We ran HSE on a (101̄0)-oriented AlSiO₃ surface (P3̄1m, no. 162) (12.3 Å film) and found that its computed bandgap energy is 5.1 eV.
We ran HSE on I substituting for Cl (site 5 of 6) in FrBrCl3 (P1) (1 in 18) and found that its energy of substitution is 0.4 eV.
We ran v2-sregTM on GeSiCSn (Pm, no. 6) and found that its density of states N(E) averaged over approximately E_F ± 0.4 eV is 0.153 states/eV per atom.
We ran HSE06+D3 on TiSe₃ (P2₁/m, no. 11) and found that its density is 5.480 g/cc, its ⟨d_NN⟩ is 2.439 angstrom, its cell length a is 5.271 angstrom, its lattice parameter b is 3.529 angstrom, its lattice parameter c is 9.359 angstrom and its conventional unit-cell parameter β is 97.45 deg.